Fe2NiSi in #225, (111) surface plane / DFT (r2SCAN) / work function 4.2 eV
Cu2B2Se3S in #5 / DFT (r2SCAN) / lattice thermal conductivity along a at 300 K by the Boltzmann equation in r2SCAN 7.53 W/(m K) / lattice thermal conductivity along b at 300 K by the Boltzmann equation in r2SCAN 6.82 W/(m K) / lattice thermal conductivity along c at 300 K by the Boltzmann equation in r2SCAN 6.85 W/(m K) / free path beyond which half of the heat is carried at 300 K by the Boltzmann equation in r2SCAN 126.6 nm / mean lattice thermal conductivity with one isotope of each element at 300 K by the Boltzmann equation in r2SCAN 7.20 W/(m K) / share of the heat-carrying phonons' scattering that is by four-phonon collisions at 300 K by the Boltzmann equation in r2SCAN 6.0 %
SbNOF6 in I213 / hybrid DFT (HSE06) / calculated band gap 5.3 eV
LaBiMgSiO6 in #4 / hybrid DFT (HSE06) / volume 11 Å³ per atom
ZrW2O8 in #12 / DFT (r2SCAN) / density 5.61 g/cm³ / energy above competing phases 42 meV/atom / cohesive energy 6.69 eV/atom [measured: ZrW2O8 (P213): density 5.08 g/cm³]
YCBr in #12 / r²SCAN+D4 / volume 23 Å³ per atom
Ag3AsS4 in #121 / hybrid DFT (HSE06) / energy of formation -0.2 eV per atom
TiNb in Cmmm / DFT (r2SCAN) (remark: the magnetic order is undecided) / net moment 0.0 μB per atom